## Si3H8(ads) → SiH3SiH2SiH2(ads) + H(ads) on iPr-dad-precovered (0.6 nm⁻²) Ni/Si-terminated NiSi(111), 1.54 nm² cell, iPr-dad: 1,4-diisopropyl-1,4-diazabutadiene
optB88-vdW//rev-vdW-DF2 results
remark: the same calculation in rev-vdW-DF2 missed its lab check on clean surfaces' barriers; getting through the layer probably has a higher barrier; no saddle, as the path falls straight to the products
proposed-path E_max relative to infinitely separated product adsorbates: 1.30 eV
apparent barrier along the proposed path, referenced to the gas-phase reactant: -0.64 eV

## crystalline germanium (Fd-3m) doped to 1.4×10²¹ cm⁻³ with substitutional magnesium (3.12 atomic percent), neutral dopants in a periodic supercell, undoped r2SCAN lattice parameters, without SOC, CBM taken at L
LAK on r²SCAN geometries results
remark: not checked against measurements
valence band maximum relative to the Fermi level in the undoped crystal with the same hole density and a uniform neutralising background: 0.712 eV

## rutile TiO2, Rh replacing Ti (Rh_Ti), spin state with total moment 1 μB for defect charge 0 and 0 μB for defect charge -1
HISS results
remark: depends on the cell's size; the host also self-traps holes; such values missed their lab check
emission FWHM at 0 K for hole capture in charge state -1: 0.54 eV

## an extra H atom in amorphous Ru80P20, in one cell, at the highest saddle of the easiest endless path, with nearby atoms Ru 1.74, Ru 1.76, Ru 1.83, Ru 2.10, Ru 2.21 Å away, without zero-point energy
PBEsol on rescaled r²SCAN geometries results
remark: the same calculation in r2SCAN missed its lab check on diffusion barriers; for H in metallic glasses such barriers are mostly above the measured ones; a learned potential made the glass
activation energy for permeation per atom relative to H2 gas: 0.49 eV
diffusion barrier: 0.66 eV

## amorphous Al2O3 film on amorphous In3GaZn2O8, O vacancy with added H (charge +3; 1.2 Å into the amorphous In3GaZn2O8 from the interface; nearest its centre are H at 0.0 Å, O at 1.0 Å and O at 1.9 Å) in a stack
PBEsol on HSE06 geometries results
remark: atoms' shifts narrowly missed their lab check; one small model of the interface; includes a wider rearrangement of the stack; atoms move off their sites; the passivant doesn't stay bonded at the defect
initial-state shift in the 2p binding energy of one aluminum atom caused by the defect centered 3.6 Å away: 0.29 eV
initial-state shift in the 2p binding energy of one zinc atom caused by the defect centered 3.7 Å away: 0.56 eV
defect-induced O 1s core-level binding energy shift (initial-state approximation, single atom at 3.8 Å from the defect centre, lower-valued of 2 groups there): 0.31 eV
defect-induced O 1s BE shift without final-state effects (one atom 3.8 Å from the defect center, higher signed value of the 2 site types there): 1.08 eV

## planar-constrained hexagonal h-Al0.75Sc0.25N with 2.08% of the cations replaced by Ca and 2.08% by Si, zero pressure, one Al34Sc12SiCaN48 SQS
HSE06 on r²SCAN+rVV10 geometries results
remark: not checked against measurements
energy difference from the wurtzite phase, E − E_wurtzite: 123.2 meV per formula unit

## baddeleyite-type HfO2, Pd replacing Hf (Pd_Hf), charge -1, spin 1/2, about C1 symmetry, nucleus: Pd with 6 O at 1.97 to 2.24 Å, part of the defect and with the most spin
PBEsol on HSE06 geometries results
remark: transition-metal guests' couplings missed their lab check; the orbital term is left out, and may be large
axial term (A∥ − a)/2 of the hyperfine interaction with the palladium-105 nucleus: -34.8 MHz

## gas-phase ligand exchange GeH4 + Al(N(CH3)2)3 → GeH3N(CH3)2 + AlH(N(CH3)2)2
r²SCAN-D4//ωB97X-D3(BJ) results
remark: not checked against measurements
H(products) − H(reactants) at 298 K: 80.9 kJ mol⁻¹

## amorphous oxide with a metal composition of In:Ga:Zn = 3:2:1, O atom (neighbours Ga at 1.86 Å (which has 5 O), Zn at 1.88 Å (3 O), In at 2.05 Å (5 O); 3.65 Å from the defect) at an O vacancy holding one H (charge +1; as H on metal; the missing O was bonded to 1 Ga and 3 Zn; nearest metals Ga at 1.8 Å, Zn at 2.1 Å, Zn at 2.4 Å, Zn at 2.5 Å and In at 3.2 Å)
LAK ΔSCF on r²SCAN geometries results
remark: not checked against measurements; a learned potential made the glass; without the cell's charged background, about 0.2 eV higher per unit of positive charge
XPS chemical shift ΔEb of the O 1s level relative to its mean in the defect-free film: 0.49 eV

## amorphous oxide with a metal composition of In:Ga:Zn = 1:3:2, O atom (bonded to 1 In, 1 Ga and 2 Zn; 3.01 Å from the defect) at an O vacancy (charge 0; the missing O was bonded to 2 In and 1 Ga; nearest metals In at 1.3 Å, In at 1.8 Å, Ga at 2.9 Å, Zn at 3.3 Å and Zn at 3.5 Å)
LAK on r²SCAN geometries results
remark: such values missed their lab check; a learned potential made the glass
C_Q (e²qQ/h) of ¹⁷O: -3.45 MHz

## clean Rh(111), Cl atom (bonded to 3 Rh of the surface; one of 2 alike) of the adsorbed product of the step SiH2Cl* → SiH2* + Cl* (earlier: SiH2Cl2 dissociates at its bond to Cl), at a coverage of 1.01/nm²
r²SCAN on r²SCAN+rVV10 geometries results
remark: the product may have lower forms
Bader atomic charge q(Cl) in the electronic ground state: -0.40 e
Bader charge of Cl with the core hole (hole charge included): -0.01 e
core-hole-induced increase in the adsorbate's Bader electron count (overestimates CT): 0.65

## reaction 13/2 [Al(N(CH3)2)3]2(g) + 12 Ti(CH3)Cl3(g) → Ti3Al(s) + 12 Al(N(CH3)2)2(CH3)(g) + 9 TiCl4(g) + 15 CH3NCH2(g) + 15/2 H2(g)
rev-vdW-DF2 results
remark: this method missed its lab check, putting depositions too far uphill
ZPE-uncorrected reaction energy (electronic energies only): 32.02 eV
free energy of reaction, ΔGr, at 200 °C and a partial pressure of 1 bar for each gas: 9.43 eV
free energy of reaction, ΔGr, at 300 °C and a partial pressure of 1 bar for each gas: 5.33 eV
free energy of reaction, ΔGr, at 400 °C and a partial pressure of 1 bar for each gas: 1.25 eV

## solid C6H12BNO3 (SMILES C1C[N+]23CCO[B-]2(O1)OCC3), molecular crystal, space group Pca21, 4 formula units per primitive cell
rev-vdW-DF2 results
volumetric mass density: 1.493 g/cm3
smallest unit cell dimension: 6.511 angstrom
second-longest unit-cell edge: 9.570 angstrom
largest lattice constant: 11.205 angstrom
lowest optical phonon frequency at q = 0: 37 cm⁻¹

## c-Si, substitutional S next to Ni at an interstitial site (S_Si–Ni_i), charge +1, spin 1/2, about C1 symmetry, nucleus: Si with 4 Si at 2.35 to 2.36 Å, 4.64 Å from the atom with the most spin
PBEsol on HSE06 geometries results
integrated spin magnetization in the atom's Voronoi volume: 0.019 electrons

## OH-terminated α-cristobalite SiO2(101) with 4.9 single Si-OH groups per nm², band of the O-H stretch of hydrogen-bonded OH bonded to Si (the lower in wavenumber of 2 such; one mode per cell) at the reacting site after the step O-H* + SiMe3(NC4H8) → O-SiMe2(NC4H8)* + CH4, computational cell 1.6 nm² in area
rev-vdW-DF2 results
remark: the product may have lower forms
mean internuclear distance r of the bonds taking part in the stretch: 1.057 angstrom

## Ti(CH3CH(CH3)O)4 + Si2H6 → Ti(CH3CH(CH3)O)3(SiH3) + SiH3OCH(CH3)2 (silylation, gas phase)
r²SCAN-D4//ωB97X-D3(BJ) results
remark: not checked against measurements
H(products) − H(reactants) at 298 K: 59.4 kJ mol⁻¹

## amorphous oxide with a metal composition of In:Ga:Zn = 3:1:1, O atom (bonded to 3 In and 1 Zn; 3.19 Å from the defect) at interstitial H (charge +1; as a hydroxyl; nearest metals Zn at 2.3 Å, In at 2.6 Å, In at 2.6 Å, In at 2.6 Å and In at 3.0 Å)
LAK on r²SCAN geometries results
remark: such values missed their lab check; a learned potential made the glass; the structure isn't a minimum in HSE06; includes a lasting rearrangement of the glass
C_Q (e²qQ/h) of ¹⁷O: 2.35 MHz

## TMG on clean Ag(111), molecular adsorbate, areal density 0.87 nm⁻²
vdW-DF2 results
remark: the same calculation in r2SCAN+rVV10 missed its lab check
energy of adsorption, negative when adsorption is favorable: -0.42 eV

## formation of C2H5* and I* from CH3CH2I* on the Mo(110) slab with Cp preadsorbed at a surface density of 2.3 nm⁻², slab area 1.75 × 10⁻¹⁴ cm² per cell
harmonic transition-state theory on r²SCAN+rVV10//rev-vdW-DF2 results
remark: the same calculation in rev-vdW-DF2 missed its lab check on clean surfaces' barriers
lg(k_fwd/s⁻¹) at 200 °C: 10.3
lg(k_fwd/s⁻¹) at 300 °C: 10.7
lg(k_fwd/s⁻¹) at 400 °C: 11.1
log10 kb (s⁻¹ per site, unit coverages) at 300 °C: -9.3

## CH3N(CH3)CH2CHNCH2 on Al-terminated NiAl(100)
RPBE//rev-vdW-DF2 results
remark: the same calculation in rev-vdW-DF2 missed its lab check
E_form (ref. CH4(g), NH3(g), H2(g)): 5.62 eV

## clean W(110), surface W atom (bonded to 10 W, and to O of the adsorbate; 0.1 Å above the adsorbate-free surface's top heavy atom; one of 3 alike) beside reacted Si(nPr)(OMe)3 (split into C5H13O2Si (on W) and CH3O (on W)), at a coverage of 0.67/nm²
r²SCAN ΔSCF on r²SCAN+rVV10 geometries results
remark: its lab check passed, but had no case like this; other products may be lower
W 4f7/2 BE (vs. EF, one-point calibration to experiment): 31.42 eV
EB(W 4f7/2) − EB(substrate W 4f7/2): 0.03 eV
initial-state W 4f7/2 chemical shift referenced to the substrate signal: 0.21 eV
final-state term of ΔEB(W 4f7/2) relative to the substrate peak: -0.18 eV

## pristine ZrN(100), ordered monolayer of the carboxylic acid C11H5F17O2 (R-COOH → RCOO* + ½ H2, R = 1H,1H,2H,2H-perfluorodecyl), coverage 3.18 molecules nm⁻², 2 per surface cell
rev-vdW-DF2 results
remark: this kind of calculation missed its lab check; such changes were mostly too negative
change in work function after coating (Δφ): 1.14 eV

## dissociation of adsorbed ZrHF3 into ZrF3* and H* on Al-terminated ZrAl3(110) (D0₂₃ structure)
RPBE//rev-vdW-DF2 results
remark: this method puts whole depositions too far uphill
reaction energy at infinite separation of the adsorbed species: 0.36 eV

## a shorted capacitor of wurtzite Al0.86B0.14N (0001) between W(111) electrodes, 8 cation planes thick, ordered alloy with zigzag chains of the rarer cation, bcc W strained to fit the film, abrupt single-domain model
PBEsol on r²SCAN+rVV10 geometries results
remark: not checked against measurements
out-of-plane electric field in the film (negative when opposite to the polarization): -3.6 MV/cm